{"compound": "Cs2SiGeH6", "space_group": "Pm, #6", "method": "SCAN+rVV10", "calculated band-gap energy [eV]": 2.28}
{"compound": "La6Pb3O2", "space_group": "I4/mmm, #139", "system": "using the La6Sn3O2 cell parameters", "method": "LDA", "average DOS within approximately ±0.4 eV of the Fermi level [states/eV per atom]": 0.590}
{"compound": "NiPtAs2", "space_group": "P-3m1", "method": "r²SCAN-L", "average DOS within approximately ±0.2 eV of the Fermi level [states/eV per atom]": 0.568, "average band velocity magnitude at EF [10⁵ m/s]": 5.587}
{"compound": "MgZn5S3Se3", "space_group": "P3m1", "method": "PBEsol", "incompressibility [GPa]": 67}
{"compound": "CsPbSe3", "space_group": "P-1, #2", "method": "r2SCAN", "remark": "doubtful", "hole conductivity effective mass (directional harmonic mean) [m0]": 0.962}
{"compound": "HfTiMoAu", "space_group": "P4mm, #99", "method": "r2SCAN", "ΔEf [eV per atom]": -0.37}
{"compound": "Ca2ZnO3", "space_group": "P-3m1", "method": "r2SCAN", "average volume per atom [A^3/atom]": 12.3}
{"compound": "Mo3In", "space_group": "P4/mmm, #123", "method": "HSE06", "average DOS within approximately ±0.2 eV of the Fermi level [states/eV per atom]": 0.437, "average band velocity magnitude at EF [10⁵ m/s]": 4.517}
{"compound": "W2IrNi", "space_group": "Pmm2, #25", "system": "-1.5% uniaxial deformation along [100]", "method": "PBEsol", "frequency of the lowest Γ-point optical mode (negative values denote imaginary frequencies) [cm^-1]": 94.11}
{"compound": "Hf2AlSi2", "space_group": "Immm, #71", "method": "MACE-MPA-0 (machine-learned potential)", "incompressibility [GPa]": 144}
{"compound": "CoPdNi4", "space_group": "P3m1, #156", "system": "+1.2% uniaxial deformation along [11-20]", "method": "r2SCAN", "remark": "without LO-TO splitting", "highest Γ-point phonon frequency [cm^-1]": 287}
{"compound": "Zr3GeO8", "space_group": "I-42m, #121", "system": "-2% equibiaxial strain in (110)", "method": "LDA", "calculated lowest direct band-gap energy E_dir [eV]": 3.963}
{"compound": "Ti2SSeTe2", "space_group": "P3m1", "system": "-3.6% biaxial strain in the (0001) plane, other dimensions held", "method": "r²SCAN+rVV10", "mean NN distance [angstrom]": 2.548, "smallest first-neighbour distance of sulfur [angstrom]": 2.383, "longest S–neighbour distance in the first coordination sphere [angstrom]": 2.383}
{"compound": "monoclinic NiTi", "system": "-2% uniaxial deformation along [100]", "method": "HSE06", "calculated band-gap energy [eV]": 0.00, "measured": "unstrained NiTi (martensite, P21/m): band gap 0 eV (metallic, no gap)"}
{"compound": "TaPt2S3TeSe2", "space_group": "Cm", "method": "HSE06+D3(BJ)", "calculated band-gap energy [eV]": 0.00}
{"compound": "CaScNi2Al4", "space_group": "Amm2", "system": "on the lattice of YScNi2Al4", "method": "WC", "average DOS within approximately ±0.2 eV of the Fermi level [states/eV per atom]": 0.523}